{"formula": "Pb2BeSnTe4", "sg": "P2/m", "xc": "SevenNet-l3i5 (machine-learned potential)", "shear modulus (Hill average) [GPa]": 13.13, "Young's modulus (Hill average) [GPa]": 35.19, "Poisson's ratio (Hill average)": 0.340, "longitudinal speed of sound in a polycrystal [km/s]": 2.769, "transverse speed of sound in a polycrystal [km/s]": 1.364, "elastic Debye temperature [K]": 145.2}
{"formula": "AsOFCl2", "sg": "P21/c", "xc": "rev-vdW-DF2", "volume [Å³/atom]": 22.8}